compound & space group & case & functional & remark & result \\
\hline
interstitial H in a non-crystalline In-Ga-Zn mixed oxide (In:Ga:Zn = 2:3:1 by moles of metal) & - & averaged over sites & DD-PBE0 & a learned potential made the glass; not checked against measurements; some of its traps are shallow in r2SCAN, and may ionise in a larger cell & formation energy difference ΔEf (OH adjacent to two trapped electrons − hydride, q = -1) -0.31 eV \\
4H-SiC & P63mc, No. 186 & point defect Mg_Si, 4H polytype, charge +1, spin 3/2, on the quasi-cubic site of Si, about C3v symmetry, nucleus: Mg with 4 C at 2.11 to 2.16 Å, part of the defect, 2.11 Å from the atom with the most spin & HSE06 & the isotropic part lacks core polarization & isotropic HFCC of magnesium-25 11.5 MHz; axial component b of the ²⁵Mg hyperfine tensor (A∥ = A_iso + 2b) 0.07 MHz \\
bare RuAl(110) & - & C atom (bonded to 3 H and Si; one of 2 alike) of intact adsorbed SiMe2Cl2, coverage 1.00 per nm² & RPBE ΔSCF on r²SCAN+rVV10 geometries & its lab check passed, but had no case like this; at best metastable, as a reacted form is lower; the hole is probably overscreened in this small cell & C 1s core-level binding energy (CLBE, Fermi-level reference, aligned to one measured peak) 285.02 eV \\
non-crystalline SiO2 with 4.1 surface OH groups per square nanometer & - & RuO4 adsorbed on a full inhibitor layer of 1,2,4-triazole (bound by triazole + OH* → C2H2N3* + H2O; 3.4 per nm²), 1.45 nm² surface unit cell & HSE06-D3(BJ)//r²SCAN+rVV10 & not checked against measurements; one patch of a glass that a learned potential made; the slab has a lower form & molecular adsorption energy (negative if bound) -0.51 eV \\
gas-phase reaction Ti(N(CH3)2)2Cl2 → TiH(N(CH3)2)Cl2 + CH3NCH2 & - & - & transition-state theory on ωB97M-V//PBE0-D3(BJ) with Lindemann falloff & this method missed its lab check on main-group rates; the saddle lies below the separated products & log10 of the first-order rate constant in s⁻¹ at 300 °C under 100 Pa of N2 -5.5 \\
breaking of the Si–N bond by aqueous HF plus H3O⁺ in a Si(OSiH3)2(NH2)-NHSiH3 cluster representing silicon oxynitride & - & associative mechanism, not the lowest pathway located, 3 additional explicit waters, preformed etchant complex at 1 mol/L & ωB97M-V/C-PCM//B3LYP-D4 & this method missed its lab check; ωB97M-V's Si-N barriers are far below those from measured etch rates & ΔG‡ at 25 °C (maximum rise in G from the reactants or any prior minimum) 56.0 kJ/mol \\
SnH2Br → SnH2 + Br (gas phase) & - & - & ωB97M-V//ωB97X-D3(BJ) & not checked against measurements & dissociation energy at 0 K 2.25 eV \\
initially bare α-MoO3(010) with 10.8 × 10¹⁴ O atoms/cm² each replaced by 2 F & - & surface unit cell of 1.29 nm² & r²SCAN+rVV10 & a rebuilt layer, which a real surface needn't reach; the slab may be too thin & mean net atomic charge (Bader) of added F with 1 Mo neighbors -0.59 e; d(F-Mo), mean for added F bonded to 1 Mo 1.852 angstrom \\
V- and N-doped o-Hf0.5Zr0.5O2 (Pca2₁), V on 6.25% of cation sites and N on 3.12% of anion sites & - & stress-free, one SQS (Hf15Zr15V2O62N2), homogeneous switching, polar layers become spacers and spacers become polar & r2SCAN & the same calculation in r2SCAN+rVV10 missed its lab check; another path to the same state is lower; real films switch at far lower fields & intrinsic coercive field from the maximum slope of the switching path, forward 9.8 MV/cm; intrinsic coercive field from max. dE/dP along the path, backward switching 7.5 MV/cm \\
amorphous In-Ga-Zn oxide (In:Ga:Zn = 1:3:6) & - & Zn atom (neighbours O at 1.85, 1.89 and 1.95 Å; nearest metal Zn at 2.57 Å; 2.62 Å from the defect) at an O vacancy (charge +2; the missing O was bonded to 1 Ga and 3 Zn; nearest metals Zn at 2.1 Å, Ga at 2.3 Å, Zn at 2.5 Å, Zn at 2.6 Å and Zn at 3.1 Å) & r²SCAN ΔSCF & not checked against measurements; a learned potential made the glass; includes a lasting rearrangement of the glass; without the cell's charged background, about 0.2 eV higher per unit of positive charge & Zn 2p core-level binding energy shift relative to the Zn average in the defect-free film 0.58 eV \\
amorphous In-Ga oxide (In:Ga = 1:5) & - & In atom (bonded to 5 O; 3.50 Å from the defect) at an O vacancy holding one H (charge -1; as H on metal; the missing O was bonded to 3 Ga; nearest metals Ga at 1.9 Å, Ga at 2.0 Å, Ga at 2.6 Å, Ga at 3.2 Å and Ga at 3.4 Å) & r2SCAN & such values missed their lab check, which had only other elements; a learned potential made the glass; metals trap two of the electrons, and in HSE06 such forms are almost never as stable as charge +1 & C_Q (e²qQ/h) of ¹¹⁵In -275 MHz; electric-field-gradient (EFG) asymmetry η 0.77 \\
amorphous InGaZnO4 with a low mass density of 4.75 g cm⁻³ & - & O atom (bonded to 1 In and 2 Ga; 2.57 Å from the defect) at an O vacancy (charge +2; the missing O was bonded to 3 In; nearest metals In at 2.3 Å, In at 2.5 Å, In at 2.7 Å, Ga at 3.2 Å and Ga at 3.6 Å) & r2SCAN & not checked against measurements; a learned potential made the glass; without the cell's charged background, about 0.2 eV higher per unit of positive charge; with the core hole its sign may differ & initial-state ΔBE(O 1s) vs. the O mean in the defect-free film 0.83 eV; ΔEB(O 1s, initial state) with respect to the same site in the defect-free cell 0.18 eV \\
O vacancy with added H near the amorphous Al2O3/amorphous InGa3Zn2O8 interface & - & 5.2 Å from interface 1 on the amorphous Al2O3 side & HSE06 & one site in one model; a lower structure may be missing; not checked against measurements & hydrogen binding energy (positive when bound, relative to the free atom) for EF at the bottom of the conduction band of amorphous InGa3Zn2O8 3.13 eV \\
the gas-phase dissociation InH(OtBu)⁺ → InH⁺ + OtBu & - & - & ωB97M-V//ωB97X-D3(BJ) & not checked against measurements & ΔE_diss(0 K) 3.27 eV \\
zinc-blende SiGe & F-43m, No. 216 & V_Si–P_Ge pair, an ordered alloy, charge 0, spin 1/2, about Cs symmetry, nucleus: P with 3 Si at 2.30 Å, part of the defect, 3.86 Å from the atom with the most spin & HSE06 & - & Voronoi atomic spin population ρ 0.010 electrons; s-orbital spin population in the atom's PAW sphere 0.001 electrons; p contribution to the site's PAW-sphere spin magnetisation 0.002 electrons; Nd↑ − Nd↓ in the atom's PAW sphere 0.001 electrons \\
Gd-doped polar orthorhombic Hf0.5Zr0.5O2 (Pca2₁) with Gd on 6.25% of cation sites and charge-compensating vacancies on 1.56% of O sites & - & unstressed, disorder represented by a single Hf15Zr15Gd2O63 quasirandom cell & r²SCAN+rVV10 & - & mean Bader net atomic charge on gadolinium 2.20 e; mean Bader net atomic charge on hafnium 2.73 e; mean Bader net atomic charge on zirconium 2.69 e; mean Bader net atomic charge on oxygen -1.36 e \\